First-principles data

1. NbN (I41md), (110) surface, 9.3 Å film: r2SCAN mean NN distance 2.149 Å, slab thickness d between the centres of the outermost atoms 8.080 Å, closest atom–atom distance 2.111 Å
2. ScNbC2 (R-3m), (11-20) surface, 6.3 Å film: PBEsol mean NN distance 2.083 Å, slab thickness d between the centres of the outermost atoms 4.701 Å, closest atom–atom distance 2.022 Å
3. WGeSi(010) surface (Cmcm, #63), 12.1 Å thin film: PBE mean NN distance 2.606 Å, slab thickness d between the centres of the outermost atoms 11.30 Å, closest atom–atom distance 2.488 Å
4. Na₂MnCl₄(010) surface (Pbam, #55), 6.0 Å thin film: PBE mean NN distance 2.561 Å, slab thickness d between the centres of the outermost atoms 4.399 Å, closest atom–atom distance 2.457 Å
5. HfSnS₂Se₂ (Pm, #6), freestanding sheet, 2-layer-thick film: PBE+D3(BJ) mean NN distance 2.579 Å, thickness t measured between outermost atomic centres 9.149 Å, mean layer spacing 6.041 Å
6. InGaO₃(0001) surface (R-3, #148), 18.8 Å thin film: PBEsol mean NN distance 1.986 Å, slab thickness d between the centres of the outermost atoms 16.70 Å, closest atom–atom distance 1.919 Å
7. GaAlP₂(11-20) surface (P3m1, #156), 9.6 Å thin film: r2SCAN mean NN distance 2.330 Å, slab thickness d between the centres of the outermost atoms 8.036 Å, closest atom–atom distance 2.286 Å
8. Be₂B, slab model of the (111) surface, around 11 angstroms thick, outermost beryllium swapped out for manganese: PBE mean NN distance 1.987 Å, thickness t measured between outermost atomic centres 9.819 Å, distance from a substituted site to the nearest host atom in the film 2.052 Å
9. β-TaNO(001) surface, 5.1 Å thin film: PBE mean NN distance 1.929 Å, slab thickness d between the centres of the outermost atoms 4.543 Å, closest atom–atom distance 1.909 Å
10. Mo3Te2Se4, sheet: PBEsol mean NN distance 2.558 Å, thickness t measured between outermost atomic centres 3.752 Å, lattice constant a 5.772 Å, average distance between Te and its 3 nearest neighbours 2.697 Å, average distance between Se and its 3 nearest neighbours 2.519 Å
11. L11 PtCo(11-20) surface, 6.8 Å thin film: PBE mean NN distance 2.533 Å, slab thickness d between the centres of the outermost atoms 5.323 Å, closest atom–atom distance 2.423 Å
12. RuIrO₄(010) surface (Cmmm, #65), 6.3 Å thin film: r2SCAN mean NN distance 1.939 Å, slab thickness d between the centres of the outermost atoms 5.741 Å, closest atom–atom distance 1.874 Å